Relaxed structures from a DFT study of these cases:
- N on O's site with added F near the interface of amorphous SiO2 on amorphous InGaZnO4 (model 2)
- N on O's site near the interface of amorphous SiO2 on amorphous InGaZnO4 (model 2)

They can include metastable forms and reference structures, such as a clean host or a free molecule. Learned potentials proposed many of the starting structures, and made any amorphous part.

A periodic cell (FGa20In20NO149Si35Zn20, charge -2), relaxed in HSE06:
246
Lattice="11 0 0 0 11 0 0 0 26.7144" pbc="T T T"
O 6.956 1.391 0.132
In 8.349 5.687 0.054
In 0.015 9.049 0.085
O 3.539 9.071 0.136
Zn 9.016 1.144 0.219
O 7.23 3.888 0.514
Zn 10.705 3.51 0.629
O 6.718 6.87 0.715
O 6.851 9.448 0.904
Zn 5.918 0.113 1.035
O 9.764 10.556 0.984
Ga 2.554 10.542 1.131
Zn 2.694 7.58 1.248
O 9.793 7.863 1.333
O 9.489 2.392 1.734
O 4.005 6.266 1.684
O 4.24 0.035 1.824
Zn 2.33 2.569 1.763
O 1.469 9.186 1.815
O 0.982 4.064 2.024
O 9.069 5.327 2.035
O 1.639 0.86 2.166
Zn 10.742 6.551 2.332
In 8.537 9.244 2.283
Zn 10.56 0.757 2.457
In 7.91 3.431 2.607
In 5.761 6.664 2.589
O 3.577 3.371 2.898
O 1.541 6.842 2.91
In 2.899 5.273 3.199
O 6.611 2.016 3.373
O 7.505 7.65 3.417
Ga 4.573 10.288 3.516
O 8.938 10.844 3.533
O 6.783 5.08 3.62
Ga 1.662 8.596 3.653
O 3.561 8.774 3.693
O 6.382 10.226 3.744
In 0.097 3.639 3.847
Ga 8.521 5.98 3.805
Zn 4.81 2.415 4.011
O 0.145 1.659 4.208
O 10.123 6.708 4.345
Zn 1.902 0.845 4.352
O 9.161 4.07 4.366
O 4.484 6.289 4.381
O 3.873 0.643 4.548
Ga 7.364 0.699 4.469
O 0.926 10.021 4.62
O 1.593 4.657 5.029
Zn 6.945 8.701 5.094
Zn 10.068 0.095 5.171
Ga 5.756 5.169 5.331
Ga 3.761 7.737 5.443
O 4.561 3.694 5.526
O 1.841 7.803 5.5
O 8.653 1.401 5.654
O 5.074 9.038 5.923
O 6.712 6.76 6.047
Ga 2.788 3.64 6.129
In 0.275 6.373 6.077
O 8.388 9.585 6.053
O 6.212 0.972 6.242
O 2.269 1.866 6.227
O 7.045 4.245 6.398
In 9.051 3.3 6.453
Ga 1.105 9.524 6.477
In 4.379 0.043 6.558
O 0.024 0.033 6.915
O 9.552 5.368 6.968
O 4.097 6.672 6.97
O 2.729 9.874 7.25
Zn 7.919 0.433 7.325
Zn 6.204 2.71 7.311
Ga 7.783 5.861 7.287
Ga 0.853 1.58 7.44
O 10.882 8.35 7.403
O 10.876 3.132 7.505
Zn 5.655 7.773 7.471
Ga 9.045 8.851 7.582
O 2.925 4.096 7.878
O 1.241 6.121 7.94
O 8.062 2.29 8.146
Ga 3.07 5.949 8.287
O 8.162 7.445 8.339
O 4.401 0.634 8.602
Zn 0 4.687 8.796
O 8.381 10.145 8.754
Zn 3.324 2.498 8.92
O 5.421 3.055 9.023
O 7.177 5.281 8.979
O 5.449 8.846 8.967
O 1.634 1.437 9.093
Ga 0.663 7.708 9.17
In 3.543 9.701 9.183
O 2.57 7.737 9.527
O 4.235 5.805 9.736
O 10.456 6.448 9.722
Ga 8.552 2.609 9.886
Ga 5.679 4.658 9.889
Ga 8.653 6.062 9.878
Zn 9.767 10.486 10.083
O 9.93 1.413 10.179
O 0.33 9.323 10.153
O 9.303 4.252 10.303
In 6.928 8.878 10.388
In 5.279 1.351 10.457
Ga 0.639 1.968 10.535
O 0.991 3.786 10.789
O 3.695 2.653 10.883
O 3.373 10.537 11.044
O 7.277 2.044 11.111
Ga 3.692 7.058 11.105
O 7.934 7.12 11.197
O 5.998 10.591 11.351
O 8.626 9.696 11.555
Ga 2.652 3.877 11.693
O 6.072 4.774 11.656
O 5.318 7.877 11.726
In 1.489 10.041 11.774
Zn 10.485 4.731 11.92
O 0.9 1.078 12.107
O 3.088 5.629 12.185
O 2.713 8.221 12.3
In 7.599 0.37 12.448
In 9.595 7.99 12.472
In 4.348 9.612 12.727
N 10.716 6.349 12.825
In 6.681 6.404 12.813
Zn 6.699 3.405 12.878
Zn 1.445 6.935 13.106
O 0.221 9.229 13.327
O 6.193 1.652 13.48
O 2.415 3.501 13.459
O 10.224 3.363 13.637
O 8.012 4.753 13.643
O 2.419 10.473 13.831
O 8.923 0.537 13.924
In 0.887 2.118 13.9
O 7.982 7.715 13.922
F 5.333 4.065 14.227
In 3.576 5.088 14.235
O 5.191 6.678 14.315
O 5.439 10.378 14.265
Si 1.109 9.885 14.53
Si 9.113 4.049 14.609
Si 5.542 0.903 14.772
O 0.153 0.078 15.123
O 2.298 6.523 15.073
O 4.135 1.567 15.236
Si 9.52 10.915 15.244
O 8.226 2.971 15.463
Si 8.09 8.12 15.481
O 9.045 9.408 15.542
O 1.591 2.375 15.76
O 9.845 4.892 15.823
Si 5.244 7.414 15.753
O 1.363 8.874 15.762
O 3.972 8.4 15.878
O 6.573 8.261 16.043
O 6.54 1.047 16.06
Si 3.116 2.408 16.142
Si 2.488 7.771 16.082
O 3.689 3.999 16.251
Si 7.902 1.792 16.502
O 8.756 7.094 16.513
O 9.128 0.753 16.563
O 5.029 6.215 16.85
Si 9.37 5.748 17.102
Si 4.592 4.767 17.386
O 3.159 1.889 17.673
O 2.401 7.444 17.663
O 5.882 3.922 17.781
O 7.841 2.346 18.025
O 8.264 4.974 17.993
O 10.52 6.163 18.174
O 0.737 0.77 18.439
Si 7.319 3.783 18.497
O 3.689 4.866 18.705
Si 2.022 1.749 18.784
Si 2.502 7.897 19.198
O 1.417 3.17 19.266
O 9.871 9.757 19.279
O 2.909 9.443 19.427
Si 10.844 0.043 19.582
Si 10.816 6.522 19.723
O 1.08 7.511 19.846
O 2.881 1.061 19.983
O 3.601 7.075 20.038
O 7.22 3.826 20.107
Si 3.785 5.49 20.185
O 9.898 1.118 20.363
O 0.097 5.115 20.502
O 9.649 7.405 20.451
Si 2.536 10.584 20.518
Si 9.282 8.973 20.612
Si 1.254 3.983 20.652
O 0.941 10.522 20.67
O 5.212 5.319 20.86
O 2.627 4.757 21.039
O 7.693 9.052 20.973
Si 6.449 4.447 21.376
Si 9.394 0.576 21.809
O 0.986 2.858 21.785
O 9.808 9.963 21.848
O 7.777 0.531 21.935
O 3.209 10.42 21.949
O 7.394 5.423 22.217
Si 7.258 10.001 22.244
O 5.84 3.246 22.263
O 5.669 9.869 22.335
O 10.05 1.507 22.947
Si 4.397 10.587 23.002
Si 0.471 2.26 23.182
O 4.832 1.096 23.352
O 9.657 4.993 23.392
O 8.814 7.384 23.357
Si 8.28 5.852 23.492
Si 5.282 2.613 23.612
O 7.861 9.705 23.726
O 1.388 1.213 24.03
O 3.941 3.356 24.184
O 0.488 3.48 24.222
O 0.968 6 24.294
Si 8.888 8.631 24.389
O 3.897 9.895 24.358
Si 10.8 4.895 24.502
O 6.439 2.767 24.744
O 3.25 7.344 24.81
O 7.554 5.587 24.876
O 10.321 9.129 24.854
Si 2.084 6.38 25.403
Si 4.021 8.661 25.38
O 5.605 8.336 25.464
Si 1.21 1.276 25.659
Si 3.462 3.518 25.718
O 8.179 8.126 25.782
O 2.783 4.966 25.916
O 10.228 4.904 26.033
O 10.788 1.835 26.174
O 2.371 2.378 26.243
O 1.553 10.827 26.273
Si 6.352 2.848 26.367
O 1.336 7.161 26.592
Si 6.768 8.226 26.55
O 4.756 3.15 26.655

A periodic cell (Ga20In20NO149Si35Zn20, charge +5), relaxed in HSE06:
245
Lattice="11 0 0 0 11 0 0 0 26.7144" pbc="T T T"
In 10.909 9.032 0.019
O 4.719 3.01 0.064
O 1.279 6.887 0.098
O 6.965 1.313 0.248
Zn 10.934 3.401 0.625
O 7.251 3.807 0.611
O 6.587 6.822 0.683
O 6.696 9.391 0.779
O 9.563 10.555 0.79
Zn 2.825 7.739 1.007
Ga 2.487 10.569 1.011
Zn 5.867 0.069 1.246
O 9.91 7.923 1.515
Zn 0.007 6.257 1.671
O 1.474 9.133 1.675
O 4.03 0.18 1.827
O 3.803 6.348 1.777
O 9.043 5.474 1.991
Zn 10.482 0.621 2.149
O 9.895 2.492 2.091
O 0.967 4.367 2.08
In 8.41 9.273 2.061
O 1.459 0.849 2.334
Zn 3.218 1.83 2.55
In 8.166 3.611 2.646
In 5.623 6.72 2.563
In 2.726 5.175 3.059
O 3.807 3.404 3.339
O 7.297 7.921 3.333
O 6.281 10.597 3.264
O 6.823 2.28 3.36
O 1.084 6.809 3.382
Ga 1.471 8.609 3.449
Ga 8.437 6.418 3.465
O 9.078 10.758 3.456
O 6.85 5.281 3.636
In 0.208 3.257 3.722
O 3.313 8.79 3.701
Ga 4.522 10.236 3.771
Ga 7.552 0.747 4.003
Zn 1.569 0.422 4.301
O 3.527 0.661 4.437
Zn 5.247 2.71 4.434
O 9.409 3.917 4.451
O 4.513 6.445 4.48
O 0.658 9.694 4.704
O 1.717 4.593 4.909
O 9.365 6.836 4.955
O 0.509 1.784 5.138
Zn 6.907 8.641 5.243
Ga 5.928 5.443 5.318
In 0.433 6.307 5.368
Ga 3.793 7.92 5.444
O 5.083 9.365 5.436
Zn 9.8 10.636 5.415
O 8.399 1.075 5.635
O 5.794 1.673 6.029
O 1.908 7.689 6.035
O 4.781 4.17 6.057
Ga 2.93 3.984 6.18
O 6.791 6.869 6.159
In 9.021 2.97 6.298
O 7.488 4.434 6.443
O 8.278 9.493 6.38
In 4.115 0.62 6.462
Ga 8.545 6.009 6.51
Ga 1.112 9.356 6.649
O 2.705 2.258 6.883
O 10.308 5.538 6.91
O 2.78 10.141 7.029
O 0.042 10.873 6.982
Zn 7.2 0.378 7.118
Ga 0.798 1.575 7.135
O 4.249 7.363 7.283
Zn 6.112 3.19 7.439
O 10.622 2.932 7.631
O 2.335 4.913 7.689
O 10.817 8.331 7.88
Ga 8.973 8.644 7.856
Zn 6.004 6.858 8.019
O 7.742 2.106 8.114
O 5.502 10.893 8.13
Zn 0.349 4.661 8.218
Ga 2.987 6.487 8.324
O 8.285 6.872 8.273
In 4 9.388 8.524
Zn 3.045 2.533 8.926
O 1.436 1.506 8.998
O 5.035 2.723 9.121
O 6.223 5.172 9.088
O 2.401 8.07 9.116
O 8.293 9.645 9.216
Ga 0.621 7.806 9.486
O 5.397 8.168 9.593
Ga 7.894 5.672 9.716
Ga 8.338 2.398 9.786
O 0.863 5.909 9.753
In 5.402 0.844 10.036
O 3.759 5.978 10.038
O 3.556 10.792 10.098
Ga 4.893 4.371 10.247
O 9.745 1.355 10.331
O 8.797 4.152 10.274
Zn 9.719 10.432 10.253
Ga 0.475 1.929 10.434
O 3.175 3.574 10.581
O 0.261 9.248 10.637
In 7.064 8.788 10.717
Ga 1.982 4.903 10.938
Ga 4.318 7.447 10.985
O 7.082 1.903 11.131
O 7.812 6.833 11.11
In 2.037 10.202 11.332
O 0.628 3.526 11.426
O 5.891 10.459 11.583
O 10.421 6.973 11.798
O 1.046 0.921 11.908
O 8.555 9.79 11.867
Zn 9.795 4.148 11.953
O 5.608 4.701 11.984
O 3.116 8.463 11.991
O 5.61 7.825 12.317
O 2.511 5.674 12.541
N 10.514 5.97 12.546
Zn 6.676 3.276 12.623
In 7.416 0.394 12.73
In 6.928 6.242 12.92
In 9.846 8.711 12.935
In 4.648 9.539 13.181
Zn 1.889 7.363 13.254
In 1.035 2.337 13.357
O 8.162 4.512 13.496
O 0.798 8.993 13.48
O 10.984 6.135 13.645
O 2.81 10.595 13.616
O 9.139 0.61 13.798
O 6.26 1.895 13.829
O 10.313 3.302 13.807
O 8.49 7.421 13.957
In 3.627 5.142 14.189
O 2.623 3.152 14.413
O 5.956 10.505 14.399
O 5.504 6.143 14.528
Si 1.556 10.058 14.487
Si 9.149 3.947 14.741
O 0.439 0.2 14.862
Si 9.788 0.016 15.113
Si 5.782 0.974 15.085
O 2.484 6.729 15.069
O 9.378 9.402 15.164
O 4.286 1.388 15.543
O 8.263 2.895 15.539
Si 8.468 8.04 15.474
O 4.396 8.29 15.639
Si 3.318 2.627 15.826
Si 5.588 7.189 15.807
O 6.901 8.104 15.836
O 1.978 9.252 15.806
O 9.775 4.942 15.851
O 4.178 4.038 16.1
Si 2.857 7.93 16.117
O 6.725 1.043 16.385
O 9.342 0.69 16.481
Si 8.141 1.757 16.678
O 9.158 7.257 16.662
O 2.253 2.286 16.941
O 5.367 6.221 17.069
Si 9.511 5.78 17.236
Si 4.893 4.725 17.467
O 2.784 7.56 17.646
O 6.11 3.791 17.879
O 8.268 2.409 18.125
O 8.32 5.081 18.063
O 0.487 0.832 18.227
O 10.732 6.017 18.238
Si 1.755 1.835 18.434
Si 7.559 3.77 18.633
O 3.764 4.753 18.58
O 2.939 1.041 19.214
O 1.304 3.164 19.214
Si 2.73 7.885 19.248
O 9.914 9.735 19.237
Si 10.823 0.067 19.505
O 3.161 9.409 19.492
O 1.258 7.506 19.748
Si 10.996 6.508 19.781
O 3.747 6.924 20.027
Si 3.872 5.327 20.117
O 7.453 3.697 20.22
Si 2.69 10.773 20.226
O 9.891 1.111 20.328
O 9.818 7.402 20.442
O 1.098 10.68 20.437
O 0.232 5.14 20.622
Si 9.374 8.95 20.595
Si 1.292 3.913 20.653
O 5.319 5.045 20.677
O 7.784 8.966 20.945
O 2.736 4.576 20.956
Si 6.531 4.31 21.407
O 3.397 10.988 21.648
Si 9.389 0.548 21.765
O 1.024 2.781 21.771
O 9.916 9.966 21.797
O 7.778 0.447 21.879
O 7.364 5.423 22.182
O 5.651 9.816 22.176
Si 7.245 9.923 22.163
O 5.933 3.156 22.357
Si 4.425 10.625 22.832
O 9.986 1.512 22.91
Si 0.433 2.202 23.143
O 8.84 7.293 23.364
O 5.004 0.963 23.529
O 9.553 4.862 23.485
Si 8.224 5.798 23.473
Si 5.365 2.519 23.707
O 7.812 9.615 23.67
O 1.28 1.103 24.001
O 3.733 9.708 23.985
O 0.459 3.396 24.231
O 3.997 3.227 24.264
O 0.871 5.916 24.419
Si 8.828 8.557 24.355
Si 10.724 4.78 24.553
O 7.394 5.576 24.817
O 10.254 9.089 24.833
O 6.489 2.729 24.876
O 3.091 7.282 24.951
Si 3.937 8.656 25.178
O 5.506 8.269 25.327
Si 2.022 6.202 25.504
Si 1.113 1.245 25.607
Si 3.441 3.355 25.77
O 8.12 8.053 25.779
O 2.773 4.821 25.975
O 10.168 4.791 26.117
O 10.67 1.798 26.174
O 2.299 2.247 26.201
O 1.341 10.795 26.307
Si 6.644 8.156 26.441
Zn 8.878 1.036 26.512
Si 6.329 2.761 26.484
In 8.194 5.567 26.651
O 3.52 9.221 26.656

A periodic cell (Ga20In20O150Si35Zn20), relaxed in r2SCAN:
245
Lattice="11 0 0 0 11 0 0 0 26.7144" pbc="T T T"
O 7.03 1.467 0.092
In 8.306 5.865 0.141
O 1.339 6.938 0.087
In 10.948 9.095 0.057
Zn 8.995 1.142 0.191
Zn 10.715 3.438 0.59
O 7.211 3.991 0.572
O 6.554 7.025 0.697
O 6.718 9.612 0.956
O 9.692 10.53 1.019
Zn 2.844 7.745 1.118
Ga 2.518 10.58 1.065
O 9.753 7.73 1.192
Zn 6.024 0.446 1.39
Zn 0.009 6.287 1.692
O 9.54 2.383 1.799
O 3.81 6.289 1.75
O 1.502 9.108 1.777
O 4.206 10.968 1.8
Zn 2.42 2.52 1.853
O 1.008 4.105 1.983
O 1.53 0.859 2.094
O 9.124 5.332 2.09
In 8.444 9.16 2.205
Zn 10.341 0.658 2.551
In 7.855 3.386 2.601
In 5.6 6.735 2.617
O 6.546 1.739 3.006
O 3.638 3.352 3.011
In 2.765 5.243 3.232
O 7.367 7.69 3.333
O 1.05 6.712 3.366
Ga 4.394 10.18 3.486
O 6.72 5.068 3.582
Ga 8.383 6.114 3.61
Ga 1.596 8.498 3.596
O 8.782 10.7 3.582
In 0.003 3.395 3.719
O 3.467 8.615 3.727
O 6.136 10.075 4.04
Zn 1.674 0.525 4.134
Zn 4.807 2.333 4.133
O 0.018 1.432 4.321
O 3.548 0.545 4.399
Ga 7.176 0.611 4.419
O 9.111 3.811 4.386
O 4.38 6.239 4.493
O 0.746 9.738 4.652
O 1.569 4.468 4.954
O 9.315 6.691 5.067
Ga 5.815 5.196 5.335
Zn 9.813 10.819 5.315
Zn 6.644 8.652 5.413
In 0.326 6.213 5.581
O 5.797 1.466 5.668
Ga 3.775 7.569 5.726
O 8.355 1.076 5.794
O 4.649 3.81 5.799
O 1.87 7.652 5.882
Ga 2.829 3.693 6.146
O 6.624 6.747 6.069
O 4.75 9.05 6.303
O 8.175 9.463 6.337
In 4.182 0.322 6.407
In 9.004 2.966 6.412
O 7.3 4.336 6.448
O 2.583 1.907 6.577
Ga 8.356 5.949 6.584
Ga 1.044 9.341 6.569
O 10.927 10.856 6.944
O 10.082 5.234 7.048
Zn 6.055 2.855 7.224
O 4.141 6.556 7.333
O 2.5 10.278 7.251
Ga 0.973 1.291 7.401
O 10.807 2.739 7.413
Zn 7.488 0.147 7.483
O 10.797 8.225 7.612
O 2.424 4.383 7.799
Ga 8.968 8.637 7.759
O 5.556 10.988 8.127
O 7.776 2.127 8.156
Zn 5.928 6.579 8.163
O 8.134 6.969 8.196
Zn 0.298 4.388 8.337
In 3.945 9.306 8.46
Ga 2.834 6.092 8.58
Zn 3.078 2.816 8.978
O 5.055 2.836 8.963
O 2.321 7.878 8.987
O 8.272 9.819 9.029
O 1.573 1.625 9.142
Ga 0.497 7.809 9.373
O 6.55 5.228 9.496
O 5.365 8.118 9.513
O 1.242 5.524 9.66
Ga 8.338 2.577 9.831
Ga 8.411 5.96 9.822
In 5.291 0.961 10.005
O 3.557 10.761 10.002
O 9.122 4.243 10.197
O 3.894 5.854 10.181
O 10.065 7.046 10.199
Zn 9.701 10.509 10.22
O 9.747 1.433 10.256
Ga 5.128 4.356 10.405
O 0.286 9.384 10.447
Ga 0.48 1.911 10.541
In 6.998 8.907 10.603
O 3.459 3.426 10.851
Ga 4.328 7.441 10.987
O 7.077 2.086 11.147
Ga 2.136 4.712 11.105
O 7.85 7.035 11.236
In 2.049 10.157 11.258
O 5.85 10.526 11.53
O 0.749 3.452 11.554
O 8.6 9.766 11.737
O 1.008 0.826 11.939
O 3.152 8.497 11.865
Zn 10.006 4.321 11.955
In 9.778 8.038 12.127
O 5.555 4.702 12.332
O 5.598 7.835 12.329
In 7.417 0.382 12.623
O 2.458 5.628 12.654
O 10.504 6.07 12.696
Zn 6.934 3.349 12.816
In 6.99 6.332 12.986
In 4.572 9.512 13.178
O 8.346 4.629 13.356
O 0.559 8.608 13.418
In 1.096 2.173 13.466
O 2.641 10.398 13.578
O 6.178 1.901 13.749
Zn 1.251 6.718 13.734
O 9.029 0.699 13.762
O 10.442 3.244 13.88
In 3.946 5.055 13.927
O 8.417 7.689 13.885
O 10.424 5.814 14.179
Si 1.344 9.738 14.311
O 2.769 3.061 14.383
O 5.927 10.499 14.402
O 5.645 6.184 14.63
O 0.368 0.015 14.703
Si 9.478 4.281 14.687
Si 9.731 0.077 15.038
Si 5.858 0.992 15.05
O 2.567 6.466 15.208
O 8.292 3.311 15.418
Si 8.473 8.177 15.427
O 9.203 9.613 15.486
O 4.354 8.283 15.644
O 4.396 1.36 15.678
O 1.81 9 15.681
Si 3.437 2.638 15.812
Si 5.617 7.259 15.858
O 6.923 8.168 15.954
O 4.316 4.029 16.091
Si 2.826 7.807 16.078
O 6.94 1.213 16.231
O 10.086 4.787 16.18
O 9.569 1.095 16.282
Si 8.3 2.084 16.466
O 9.215 7.215 16.48
O 2.345 2.376 16.952
O 5.35 6.309 17.143
Si 9.62 5.873 17.273
Si 4.94 4.774 17.439
O 2.757 7.643 17.669
O 6.182 3.913 17.941
O 8.386 2.613 18
O 0.56 0.914 18.232
O 8.391 5.285 18.169
O 10.777 6.279 18.322
Si 1.821 1.937 18.418
Si 7.662 3.912 18.617
O 3.8 4.766 18.569
O 2.992 1.143 19.24
O 1.348 3.253 19.227
Si 2.787 7.974 19.247
O 9.975 9.824 19.278
Si 10.883 0.169 19.504
O 3.236 9.499 19.52
Si 0.07 6.654 19.866
O 1.348 7.638 19.886
O 3.827 6.996 19.986
Si 3.949 5.395 20.07
O 7.563 3.791 20.229
Si 2.743 10.867 20.235
O 9.957 1.226 20.324
O 1.149 10.767 20.452
O 5.408 5.146 20.636
O 9.905 7.527 20.59
Si 1.365 4.01 20.66
O 0.307 5.245 20.654
Si 9.438 9.072 20.654
O 2.819 4.668 20.954
O 7.838 9.097 20.965
Si 6.582 4.363 21.391
O 3.44 0.095 21.665
O 7.818 0.595 21.838
Si 9.438 0.69 21.768
O 1.104 2.881 21.788
O 9.966 10.111 21.839
O 5.885 3.163 22.23
O 5.689 9.918 22.171
Si 7.285 10.072 22.167
O 7.322 5.419 22.332
O 10.04 1.654 22.907
Si 4.453 10.698 22.857
Si 0.496 2.325 23.17
O 8.719 7.445 23.396
O 9.604 5.044 23.476
O 5.06 1.02 23.565
Si 5.376 2.601 23.642
Si 8.225 5.906 23.576
O 7.863 9.819 23.665
O 1.362 1.227 24.009
O 3.725 9.771 23.973
O 3.97 3.27 24.168
O 0.496 3.534 24.229
O 0.92 6.042 24.395
Si 8.807 8.716 24.397
Si 10.759 4.92 24.565
O 6.519 2.943 24.747
O 10.279 9.152 24.834
O 3.19 7.31 24.891
O 7.517 5.7 24.981
Si 3.934 8.731 25.198
O 5.53 8.532 25.386
Si 2.079 6.287 25.492
Si 1.159 1.261 25.631
Si 3.479 3.421 25.703
O 8.063 8.341 25.812
O 2.8 4.871 25.905
O 10.726 1.829 26.129
O 10.204 4.916 26.115
O 2.369 2.293 26.238
O 1.422 10.793 26.25
Si 6.404 2.926 26.369
Si 6.628 8.419 26.556
O 4.776 3.093 26.657
O 3.416 9.199 26.652

A periodic cell (Ga20In20O150Si35Zn20), relaxed in r2SCAN:
245
Lattice="11 0 0 0 11 0 0 0 26.7144" pbc="T T T"
O 7.013 1.459 0.107
O 1.323 6.936 0.082
In 10.937 9.077 0.067
Zn 8.981 1.12 0.214
In 8.305 5.87 0.173
Zn 10.684 3.423 0.609
O 7.198 3.984 0.577
O 6.532 7.019 0.682
O 6.696 9.605 0.961
O 9.679 10.506 1.042
Zn 2.831 7.737 1.112
Ga 2.494 10.575 1.08
O 9.721 7.695 1.167
Zn 6.002 0.434 1.403
Zn 10.984 6.274 1.715
O 9.514 2.363 1.821
O 3.778 6.275 1.755
O 1.484 9.094 1.786
O 4.188 10.933 1.806
Zn 2.385 2.513 1.885
O 0.971 4.096 2.006
O 1.509 0.847 2.119
O 9.108 5.308 2.118
In 8.417 9.138 2.213
Zn 10.318 0.633 2.582
In 7.818 3.363 2.613
In 5.584 6.69 2.607
O 6.512 1.716 3.031
O 3.598 3.342 3.048
In 2.727 5.24 3.253
O 7.351 7.65 3.298
O 1.019 6.709 3.379
Ga 4.376 10.151 3.494
O 6.679 5.028 3.585
Ga 8.343 6.079 3.641
Ga 1.567 8.492 3.609
O 8.758 10.669 3.604
In 10.955 3.385 3.737
O 3.436 8.596 3.756
O 6.117 10.043 4.05
Zn 1.654 0.538 4.186
Zn 4.768 2.307 4.169
O 10.982 1.422 4.339
O 3.536 0.518 4.399
Ga 7.142 0.585 4.443
O 9.064 3.796 4.408
O 4.337 6.214 4.484
O 0.732 9.73 4.679
O 1.506 4.466 4.973
O 9.285 6.672 5.084
Zn 9.772 10.793 5.348
Ga 5.75 5.179 5.357
Zn 6.595 8.638 5.448
In 0.276 6.211 5.627
O 5.752 1.429 5.713
Ga 3.752 7.563 5.723
O 8.319 1.06 5.812
O 4.588 3.777 5.829
O 1.842 7.626 5.911
O 6.614 6.729 5.979
Ga 2.761 3.646 6.151
O 4.715 9.042 6.326
In 4.126 0.274 6.423
In 8.937 2.957 6.437
O 8.126 9.455 6.373
O 2.464 1.851 6.473
O 7.226 4.311 6.474
Ga 8.275 5.935 6.596
Ga 1.014 9.313 6.598
O 10.887 10.82 6.975
O 10.006 5.205 7.072
Zn 5.974 2.845 7.277
O 4.144 6.511 7.282
O 2.467 10.244 7.303
Ga 0.918 1.277 7.408
Zn 7.418 0.117 7.505
O 10.728 2.707 7.472
O 10.74 8.161 7.592
O 2.362 4.342 7.803
Ga 8.902 8.584 7.783
O 7.687 2.094 8.18
O 8.025 6.938 8.208
O 5.474 10.972 8.17
Zn 5.814 6.54 8.343
Zn 0.24 4.374 8.355
Ga 2.833 6.063 8.544
In 3.901 9.283 8.543
O 2.295 7.845 8.999
O 1.563 1.585 9.139
O 4.96 2.826 9.069
Zn 2.968 2.898 9.127
O 8.195 9.754 9.061
Ga 0.459 7.658 9.332
O 6.59 5.123 9.53
O 1.222 5.57 9.628
O 5.295 8.119 9.628
Ga 8.314 2.537 9.832
Ga 8.37 5.893 9.834
O 4.077 5.882 9.944
In 5.208 0.927 10.039
O 9.981 6.957 10.138
O 3.5 10.687 10.139
O 9.704 1.346 10.213
O 9.117 4.177 10.242
Zn 9.641 10.435 10.195
Ga 5.069 4.348 10.434
O 0.192 9.248 10.424
Ga 0.433 1.812 10.526
In 6.944 8.858 10.668
O 3.309 3.59 10.942
O 7.107 2.067 11.199
Ga 4.229 7.273 11.164
Ga 1.891 4.833 11.255
O 7.861 6.979 11.297
In 1.895 10.083 11.299
O 0.696 3.307 11.56
O 5.892 10.576 11.562
O 8.578 9.72 11.784
O 0.93 0.765 11.961
Zn 9.928 4.216 12.027
In 9.815 8.017 12.048
O 3.133 8.548 11.993
O 3.002 5.989 12.33
O 5.598 4.725 12.355
O 0.348 5.43 12.397
O 5.585 7.864 12.378
In 7.501 0.395 12.663
Zn 6.897 3.343 12.735
O 0.166 6.723 12.985
In 7.001 6.359 13.052
In 4.622 9.673 13.107
Zn 1.929 7.423 13.27
O 0.796 9.151 13.262
In 1.151 2.172 13.44
O 8.428 4.572 13.469
O 2.858 10.745 13.718
O 9.127 0.756 13.797
O 6.339 1.939 13.858
In 3.973 5.126 13.938
O 8.574 7.533 13.939
O 10.501 3.199 14.058
O 2.787 3.188 14.368
Si 1.536 10.063 14.369
O 5.983 10.531 14.409
O 5.692 6.221 14.686
Si 9.334 4.002 14.783
O 0.491 0.26 14.852
O 2.663 6.665 15.003
Si 9.827 0.112 15.063
Si 5.881 1.002 15.091
O 9.37 9.586 15.349
Si 8.575 8.184 15.421
O 4.415 1.449 15.646
O 8.252 3.151 15.624
O 1.929 9.157 15.667
Si 3.457 2.722 15.793
O 4.452 8.359 15.76
O 9.971 5.04 15.863
Si 5.694 7.315 15.901
O 7.01 8.223 15.904
Si 2.891 7.904 16.029
O 4.339 4.108 16.098
O 9.509 0.951 16.412
O 6.867 1.09 16.378
O 9.251 7.353 16.627
Si 8.235 1.901 16.655
O 2.367 2.433 16.933
Si 9.623 5.901 17.196
O 5.46 6.343 17.188
Si 4.988 4.818 17.453
O 2.719 7.589 17.594
O 6.196 3.904 17.955
O 8.45 5.177 18.058
O 0.588 0.936 18.198
O 8.332 2.494 18.155
O 10.824 6.142 18.248
Si 1.854 1.954 18.392
Si 7.668 3.885 18.643
O 3.83 4.798 18.564
O 3.02 1.143 19.201
O 1.374 3.252 19.226
Si 2.762 7.964 19.167
O 9.983 9.839 19.216
O 3.214 9.494 19.409
Si 10.904 0.174 19.459
Si 0.065 6.613 19.785
O 1.321 7.626 19.798
O 3.802 7.021 19.951
Si 3.946 5.425 20.067
Si 2.759 10.85 20.174
O 9.988 1.225 20.296
O 7.575 3.877 20.254
O 1.167 10.758 20.402
O 9.878 7.504 20.456
O 0.307 5.24 20.632
Si 9.442 9.059 20.578
Si 1.373 4.011 20.658
O 5.4 5.197 20.654
O 2.82 4.686 20.946
O 7.847 9.083 20.918
Si 6.568 4.412 21.415
O 3.46 0.04 21.607
Si 9.462 0.665 21.729
O 7.84 0.577 21.786
O 1.116 2.887 21.793
O 9.984 10.081 21.774
Si 7.304 10.057 22.127
O 5.877 3.196 22.234
O 5.708 9.901 22.151
O 7.294 5.462 22.368
Si 4.462 10.679 22.822
O 10.058 1.618 22.879
Si 0.498 2.311 23.167
O 8.746 7.442 23.412
O 5.052 1.021 23.508
O 9.58 5.023 23.488
Si 5.363 2.599 23.635
Si 8.223 5.916 23.604
O 7.888 9.819 23.624
O 3.728 9.767 23.948
O 1.359 1.221 24.02
O 3.954 3.253 24.175
O 0.473 3.516 24.229
O 0.898 6.025 24.397
Si 8.81 8.727 24.397
Si 10.741 4.9 24.576
O 6.502 2.925 24.751
O 10.277 9.17 24.843
O 3.166 7.309 24.874
O 7.52 5.716 25.01
Si 3.913 8.73 25.186
O 5.508 8.533 25.383
Si 2.062 6.284 25.487
Si 1.142 1.259 25.642
Si 3.463 3.415 25.711
O 8.041 8.376 25.801
O 2.791 4.871 25.899
O 10.704 1.819 26.139
O 10.193 4.898 26.127
O 2.348 2.296 26.249
O 1.402 10.794 26.266
Si 6.39 2.918 26.376
Si 6.608 8.419 26.551
O 3.383 9.194 26.637
O 4.762 3.089 26.663
